{"compound": "CaCoSi2O6", "space_group": "C2/c", "system": "at 600 K", "method": "r²SCAN+U", "lattice thermal conductivity [W/(m K)]": 3.8, "isotopically pure lattice thermal conductivity [W/(m K)]": 3.8, "lattice thermal conductivity in 100 nm grains [W/(m K)]": 3.3, "lattice thermal diffusivity [mm²/s]": 1.2, "isochoric heat capacity [MJ/(m³ K)]": 3.28, "heat capacity weighted anharmonic linewidth percent of frequency": 3.2}
{"compound": "monoclinic AgGeSbO5", "space_group": "C2/c", "system": "for T = 600 K", "method": "r2SCAN meta-GGA", "lattice thermal conductivity (a) [W/(m K)]": 1.8, "lattice thermal conductivity (b) [W/(m K)]": 1.4, "lattice thermal conductivity (c) [W/(m K)]": 1.5}
{"compound": "triclinic MnSr2N3", "space_group": "P-1", "system": "for T = 600 K", "method": "r2SCAN meta-GGA", "lattice thermal conductivity [W/(m K)]": 1.9, "isotopically pure lattice thermal conductivity [W/(m K)]": 1.9, "lattice thermal conductivity in 100 nm grains [W/(m K)]": 1.6, "lattice thermal diffusivity [mm²/s]": 0.77, "isochoric heat capacity [MJ/(m³ K)]": 2.50, "heat capacity weighted anharmonic linewidth percent of frequency": 4.6}
{"compound": "ZnGa2Se3S", "space_group": "P1", "system": "at 600 K", "method": "r2SCAN meta-GGA", "lattice thermal conductivity [W/(m K)]": 4.6, "isotopically pure lattice thermal conductivity [W/(m K)]": 4.6, "lattice thermal conductivity in 100 nm grains [W/(m K)]": 2.7, "lattice thermal diffusivity [mm²/s]": 2.6, "isochoric heat capacity [MJ/(m³ K)]": 1.74, "heat capacity weighted anharmonic linewidth percent of frequency": 2.2}
{"compound": "rhombohedral mercury(II) orthoborate", "space_group": "R-3c", "system": "for T = 300 K", "method": "r²SCAN+rVV10", "lattice thermal conductivity [W/(m K)]": 2.1, "isotopically pure lattice thermal conductivity [W/(m K)]": 2.1, "lattice thermal conductivity in 100 nm grains [W/(m K)]": 1.7, "lattice thermal diffusivity [mm²/s]": 0.97, "isochoric heat capacity [MJ/(m³ K)]": 2.14, "heat capacity weighted anharmonic linewidth percent of frequency": 2.7}
{"compound": "Gd3NbO7", "space_group": "C2221", "system": "at 300 K", "method": "r2SCAN meta-GGA", "lattice thermal conductivity [W/(m K)]": 2.2, "isotopically pure lattice thermal conductivity [W/(m K)]": 2.2, "lattice thermal conductivity in 100 nm grains [W/(m K)]": 1.8, "lattice thermal diffusivity [mm²/s]": 0.90, "isochoric heat capacity [MJ/(m³ K)]": 2.42, "heat capacity weighted anharmonic linewidth percent of frequency": 4.2}
{"compound": "cubic NaRb7Si8", "space_group": "Pa-3", "system": "for T = 300 K", "method": "r2SCAN meta-GGA", "lattice thermal conductivity [W/(m K)]": 0.29, "isotopically pure lattice thermal conductivity [W/(m K)]": 0.29, "lattice thermal conductivity in 100 nm grains [W/(m K)]": 0.27, "lattice thermal diffusivity [mm²/s]": 0.27, "isochoric heat capacity [MJ/(m³ K)]": 1.10, "heat capacity weighted anharmonic linewidth percent of frequency": 5.5}
{"compound": "CdGa4As4Se", "space_group": "R3m", "system": "at 300 K", "method": "r2SCAN meta-GGA", "lattice thermal conductivity (a) [W/(m K)]": 14, "lattice thermal conductivity (b) [W/(m K)]": 14, "lattice thermal conductivity (c) [W/(m K)]": 5.9}
{"compound": "monoclinic Gd5As2O10I", "space_group": "C2/m", "system": "for T = 300 K", "method": "r2SCAN meta-GGA", "lattice thermal conductivity [W/(m K)]": 2.5, "isotopically pure lattice thermal conductivity [W/(m K)]": 2.5, "lattice thermal conductivity in 100 nm grains [W/(m K)]": 2.0, "lattice thermal diffusivity [mm²/s]": 1.1, "isochoric heat capacity [MJ/(m³ K)]": 2.21, "heat capacity weighted anharmonic linewidth percent of frequency": 3.1}
{"compound": "rhombohedral TiIn2CaO6", "space_group": "R3", "system": "for T = 300 K", "method": "r2SCAN meta-GGA", "lattice thermal conductivity (a) [W/(m K)]": 7.8, "lattice thermal conductivity (b) [W/(m K)]": 7.8, "lattice thermal conductivity (c) [W/(m K)]": 7.2}
{"compound": "ZnS", "space_group": "P3m1", "system": "at 600 K", "method": "r2SCAN meta-GGA", "lattice thermal conductivity (a) [W/(m K)]": 13, "lattice thermal conductivity (b) [W/(m K)]": 13, "lattice thermal conductivity (c) [W/(m K)]": 11}
{"compound": "monoclinic Ru2Ag3LiO6", "space_group": "C2/m", "system": "for T = 300 K", "method": "r2SCAN meta-GGA", "lattice thermal conductivity (a) [W/(m K)]": 6.1, "lattice thermal conductivity (b) [W/(m K)]": 6.2, "lattice thermal conductivity (c) [W/(m K)]": 14}
{"compound": "cotunnite-type thorium(IV) sulfide", "system": "for T = 600 K", "method": "r2SCAN meta-GGA", "lattice thermal conductivity [W/(m K)]": 1.3, "isotopically pure lattice thermal conductivity [W/(m K)]": 1.3, "lattice thermal conductivity in 100 nm grains [W/(m K)]": 1.1, "lattice thermal diffusivity [mm²/s]": 0.72, "isochoric heat capacity [MJ/(m³ K)]": 1.79, "heat capacity weighted anharmonic linewidth percent of frequency": 4.8}
{"compound": "orthorhombic Sr2PN3", "space_group": "Cmce", "system": "for T = 600 K", "method": "r2SCAN meta-GGA", "lattice thermal conductivity (a) [W/(m K)]": 4.5, "lattice thermal conductivity (b) [W/(m K)]": 2.6, "lattice thermal conductivity (c) [W/(m K)]": 3.0}
{"compound": "ZnBeSe2", "space_group": "P-4m2", "system": "at 300 K", "method": "r2SCAN meta-GGA", "lattice thermal conductivity (a) [W/(m K)]": 24, "lattice thermal conductivity (b) [W/(m K)]": 24, "lattice thermal conductivity (c) [W/(m K)]": 18}
{"compound": "rhombohedral scandium(III) selenide", "space_group": "R-3m", "system": "for T = 300 K", "method": "r²SCAN+rVV10", "lattice thermal conductivity (a) [W/(m K)]": 7.4, "lattice thermal conductivity (b) [W/(m K)]": 7.4, "lattice thermal conductivity (c) [W/(m K)]": 1.4}
{"compound": "Cu2HgGeTeS3", "space_group": "Cm", "system": "at 300 K", "method": "r2SCAN meta-GGA", "lattice thermal conductivity [W/(m K)]": 1.2, "isotopically pure lattice thermal conductivity [W/(m K)]": 1.2, "lattice thermal conductivity in 100 nm grains [W/(m K)]": 0.83, "lattice thermal diffusivity [mm²/s]": 0.69, "isochoric heat capacity [MJ/(m³ K)]": 1.76, "heat capacity weighted anharmonic linewidth percent of frequency": 4.2}
{"compound": "cubic GaIn3P4", "space_group": "P-43m", "system": "for T = 600 K", "method": "r2SCAN meta-GGA", "lattice thermal conductivity [W/(m K)]": 19, "isotopically pure lattice thermal conductivity [W/(m K)]": 19, "lattice thermal conductivity in 100 nm grains [W/(m K)]": 7.3, "lattice thermal diffusivity [mm²/s]": 11, "isochoric heat capacity [MJ/(m³ K)]": 1.66, "heat capacity weighted anharmonic linewidth percent of frequency": 0.79}
{"compound": "tetragonal ScInP2O8", "space_group": "I-4m2", "system": "for T = 600 K", "method": "r2SCAN meta-GGA", "lattice thermal conductivity [W/(m K)]": 4.9, "isotopically pure lattice thermal conductivity [W/(m K)]": 4.9, "lattice thermal conductivity in 100 nm grains [W/(m K)]": 4.1, "lattice thermal diffusivity [mm²/s]": 1.5, "isochoric heat capacity [MJ/(m³ K)]": 3.34, "heat capacity weighted anharmonic linewidth percent of frequency": 3.0}
{"compound": "monoclinic W2InCuO8", "space_group": "C2/c", "system": "for T = 300 K", "method": "r2SCAN meta-GGA", "lattice thermal conductivity [W/(m K)]": 3.3, "isotopically pure lattice thermal conductivity [W/(m K)]": 3.3, "lattice thermal conductivity in 100 nm grains [W/(m K)]": 2.6, "lattice thermal diffusivity [mm²/s]": 1.2, "isochoric heat capacity [MJ/(m³ K)]": 2.71, "heat capacity weighted anharmonic linewidth percent of frequency": 2.4}
{"compound": "trigonal CrZnAgF6", "space_group": "P-31c", "system": "for T = 300 K", "method": "r²SCAN+U", "lattice thermal conductivity [W/(m K)]": 1.7, "isotopically pure lattice thermal conductivity [W/(m K)]": 1.7, "lattice thermal conductivity in 100 nm grains [W/(m K)]": 1.5, "lattice thermal diffusivity [mm²/s]": 0.65, "isochoric heat capacity [MJ/(m³ K)]": 2.57, "heat capacity weighted anharmonic linewidth percent of frequency": 4.0}
{"compound": "Cd2GeSiAs4", "space_group": "I-4", "system": "at 300 K", "method": "r²SCAN+rVV10", "lattice thermal conductivity [W/(m K)]": 6.9, "isotopically pure lattice thermal conductivity [W/(m K)]": 6.9, "lattice thermal conductivity in 100 nm grains [W/(m K)]": 2.8, "lattice thermal diffusivity [mm²/s]": 4.3, "isochoric heat capacity [MJ/(m³ K)]": 1.58, "heat capacity weighted anharmonic linewidth percent of frequency": 1.2}
{"compound": "monoclinic Zn2CdS3", "space_group": "Cc", "system": "for T = 600 K", "method": "r2SCAN meta-GGA", "lattice thermal conductivity [W/(m K)]": 4.4, "isotopically pure lattice thermal conductivity [W/(m K)]": 4.5, "lattice thermal conductivity in 100 nm grains [W/(m K)]": 2.4, "lattice thermal diffusivity [mm²/s]": 2.3, "isochoric heat capacity [MJ/(m³ K)]": 1.90, "heat capacity weighted anharmonic linewidth percent of frequency": 3.3}
{"compound": "rhombohedral RuMg3O6", "space_group": "R-3", "system": "for T = 300 K", "method": "r2SCAN meta-GGA", "remark": "metallic, and in good metals electrons carry most of the heat; the lattice part leaves out scattering by electrons, so may be too high", "lattice thermal conductivity (a) [W/(m K)]": 3.5, "lattice thermal conductivity (b) [W/(m K)]": 3.5, "lattice thermal conductivity (c) [W/(m K)]": 3.0}